According to HSE06, a pair made of O-site S and Hf-site Ti in monoclinic HfO2 in #14 (charge -1, spin 1/2, on the O site with 3 Hf at a mean 2.08 Å, about C1 symmetry, nucleus: Ti with 5 O at 1.91 to 2.20 Å and 1 S at 2.31 Å, part of the defect and with the most spin) (remark: not checked against measurements) has an e²qQ/h of ⁴⁷Ti of 48.7 MHz and an asymmetry parameter η of 0.80.
According to HSE06, a pair made of Al-site Ti and Al-site Zr in wurtzite AlN (charge -1, spin 1/2, about Cs symmetry, nucleus: Ti with 4 N at 2.01 to 2.09 Å, part of the defect, 2.66 Å from the atom with the most spin) (remark: not checked against measurements; the ground state is unsure) has an e²qQ/h of ⁴⁷Ti of -36.8 MHz and an asymmetry parameter η of 0.08.
According to HSE06, a pair made of O-site F and Hf-site Ti in zircon-type HfSiO4 (charge -1, spin 1, about Cs symmetry, nucleus: Ti with 7 O at 2.11 to 2.36 Å, part of the defect and with the most spin) (remark: not checked against measurements; the sign means little, as η is near 1) has an e²qQ/h of ⁴⁷Ti of 40.6 MHz and an asymmetry parameter η of 0.98.
According to r²SCAN on HSE06 geometries, Ti-site Ni in antiferrodistortive SrTiO3 (charge -1, spin 1/2, about C1 symmetry, nucleus: Ti with 6 O at 1.89 to 2.04 Å, 3.89 Å from the atom with the most spin) (remark: not checked against measurements; some of the distortion may be the host's own; the sign means little, as η is near 1) has an e²qQ/h of ⁴⁷Ti of 4.87 MHz.
According to r²SCAN on HSE06 geometries, Cr on Ti's site in rutile TiO2 in P42/mnm (charge -1, spin 3/2, about D2h symmetry, nucleus: Ti with 6 O at 1.93 to 2.02 Å, 3.54 Å from the atom with the most spin, mean of 4 alike) (remark: not checked against measurements) has an e²qQ/h of ⁴⁷Ti of -14.9 MHz.
At the PBEsol on HSE06 geometries level, a pair made of O-site F and Hf-site Ti in ordered Hf0.5Zr0.5O2 in #7 (polar orthorhombic phase, Hf and Zr in alternate (001) planes, charge 0, spin 1/2, on the O site with 2 Hf and 1 Zr at a mean 2.11 Å, about C1 symmetry, nucleus: Ti with 6 O at 2.02 to 2.43 Å and 1 F at 2.15 Å, part of the defect and with the most spin) (remark: not checked against measurements) shows an e²qQ/h of ⁴⁷Ti of 40.8 MHz.
According to DD-PBE0 on HSE06 geometries, Si on N's site next to Ti on Si's site in β-Si3N4 in P63/m (charge 0, spin 1/2, on the N site with 3 Si at a mean 1.73 Å, about Cs symmetry, nucleus: Ti with 4 N at 2.15 to 2.52 Å and 1 Si at 2.32 Å, part of the defect and with the most spin) (remark: not checked against measurements) has an e²qQ/h of ⁴⁷Ti of 66.6 MHz.
According to DD-PBE0 on HSE06 geometries, Ti on C's site in C in Fd-3m (charge +1, spin 1/2, about C1 symmetry, nucleus: Ti with 12 C at 1.81 to 2.61 Å, part of the defect and with the most spin) (remark: not checked against measurements) has an e²qQ/h of ⁴⁷Ti of 21.9 MHz.